HSE predicts that a vanadium substitutional on Hf in monoclinic HfO<sub>2</sub> (P2<sub>1</sub>/c) (charge -2, spin 3/2, about C1 symmetry, nucleus: Hf with 7 O at 2.01 to 2.27 Å, 3.11 Å from the atom with the most spin) has a site spin magnetisation (Voronoi-cell integration) of 0.004 electrons and a N<sub>d</sub>↑ − N<sub>d</sub>↓ in the atom's PAW sphere of 0.003 electrons.